First-principles data

HISS gives O vacancy with added Cl near the amorphous Al₂O₃/amorphous SiO₂ interface (1.2 Å into the amorphous Al2O3 from interface 1) (remark: one site in one model; includes a wider rearrangement of the stack; the same calculation in HSE06 missed its lab check) an E(+1/-1) − E_V, with E_V of amorphous Al₂O₃ of 5.32 eV.